r2SCAN+rVV10 run on polar orthorhombic (Pca21) Hf0.5Zr0.5O2 with Na on 6.25% of the cation sites and compensating vacancies on 4.69% of the O sites, zero stress, one Hf15Zr15Na2O61 special quasirandom structure (SQS) finished: average dynamical charge of Na, Born (transverse) = 1.12 e, average dynamical charge of Hf, Born (transverse) = 5.12 e, average dynamical charge of Zr, Born (transverse) = 5.27 e, average dynamical charge of O, Born (transverse) = -2.59 e